Formula, Symmetry, Case, Functional, Remark, Surface energy γ [J m-2]
β-GaAlO3 (100), -, 5.9 Å film, LAK, doubtful: it includes the strain energy of another functional's geometry, 0.81
LaOBiTe2 (110), P4/nmm, 4.2 Å film, DFT (PBEsol), "doubtful: the cells may differ in a second way, such as a distortion that only some of them made, so their differences needn't come from the stated change", 0.35
intermetallic Y5Ru2 (001), C2/c, 10.7 Å film, DFT (PBE), doubtful: it includes the strain energy of another functional's geometry, 1.36
GdLaO3 (gadolinium lanthanum oxide), P3m1, "(11-20) surface plane, 7.6 Å film", DFT (PBEsol), -, 1.15
Ga3Al2AsSb4 (010), Cm, 6.4 Å film, DFT (PBEsol), -, 0.62
TaW2Ge2Si4 (010), Cm, 4.6 Å film, r2SCAN meta-GGA, doubtful: it includes the strain energy of another functional's geometry, 2.01
Cd2Zn3Se4Te, Imm2, "(100) surface, 6.3 Å film", DFT-LDA, doubtful: it includes the strain energy of another functional's geometry, 0.45
MgZnO2 (magnesium zinc oxide), C2/m, "(010) surface plane, 4.5 Å film", DFT (PBEsol), -, 2.06